DFT results

Zr3As [P4_2/n] by r2SCAN+rVV10 → rigidity modulus 64 GPa, Young's modulus of elasticity 165 GPa
Mg4Sn4O11 [P1] by r2SCAN → theoretical bandgap energy 1.75 eV
SrPb3O4 [P-62c] by DD-r2SCANH with spin-orbit coupling → theoretical bandgap energy 3.43 eV
CuAlSnS4 [Imma], (011)-oriented surface by the study of adsorption in HSE06+D4 (starting from r2SCAN+rVV10's structures) → adsorption energy ΔE_H calculated with HSE06+D4 -1.41 eV
Nd3Sb2Se [Immm] by r2SCAN+rVV10 (remark: 4f moments left out) → magnetic moment per atom 0.00 μB/atom
Ta6Mo5Fe [Immm] by r2SCAN (remark: the magnetic order is undecided) → largest atomic magnetic moment 1.64 μB, volume magnetization μ_0M 0.00 T, abs(P(E_F)) 0.00 %, lowest energy among non-FM spin configurations, referenced to FM -4 meV per magnetic atom
Ca2Hf7O16 [R-3] by HSE06 → theoretical minimum direct energy gap 6.03 eV, theoretical energy gap including spin-orbit interaction 6.00 eV, density ρ 8.63 g/cm3, formation energy with respect to competing phases -1 meV atom⁻¹ [measured: density = 8.346 g/cm³ (powder)]
AgPtO2 [P2/m], (101)-oriented surface by the study of adsorption in HSE06 (starting from r2SCAN's structures) → hydrogen adsorption energy calculated with the HSE06 hybrid functional -2.02 eV
TaHSe [P-3m1], (0001)-oriented surface by r2SCAN+rVV10 → surface energy per unit area 0.19 J/m2
BaAl2GeS6 [P1] by r2SCAN → bulk modulus K 36 GPa
Ag2MgGaF7 weberite by r2SCAN → volume per atom 12.9 Å^3/atom
ordered GaTe0.25Se0.75 [P6_3mc] by G0W0 with spin-orbit coupling → theoretical bandgap energy 1.52 eV